Simulation summary

intermetallic Au4Al (010) surface (space group Cmmm), slab thickness = 9.7 Å by r2SCAN (remark: doubtful) → work function 4.98 eV
La5Sn2Ge (lanthanum tin germanide) (space group Pbam), (010) slab, slab thickness = 6.3 Å by mBEEF → work function 2.54 eV
1T-tantalum carbosulfide, two-dimensional crystal, layer count 3 by r2SCAN+D3(BJ) → work function 5.50 eV
WPd2 (space group Immm), (100) surface, 4.1 Å film by r2SCAN → work function 4.78 eV
intermetallic MoPt8 (110) surface (space group I4/mmm), slab thickness = 11.8 Å by SCAN+rVV10 → work function 5.70 eV
Y4SnTe4 (space group C2/m), (010) surface, 6.4 Å film by SCAN+rVV10 → work function 3.95 eV
intermetallic RhPt4Al5 (110) surface (space group P4/m), slab thickness = 14.3 Å by r2SCAN → work function 4.48 eV
intermetallic BaPdIn (10-10) surface (space group P-62m), slab thickness = 20.1 Å by HISS → work function 2.02 eV
MgPt2Si2 (magnesium platinum silicide) (space group C2/m), (010) slab, slab thickness = 3.4 Å by r2SCAN → work function 4.56 eV
Sc6Zn5Sn (space group Cmmm), (010) surface, 21.3 Å film by HSE06 → work function 3.82 eV
intermetallic V4W5 (010) surface (space group C2/m), slab thickness = 8.6 Å by r2SCAN → work function 4.84 eV
HfZrSn (space group P-62m), (10-10) surface, 6.7 Å film by r2SCAN → work function 3.93 eV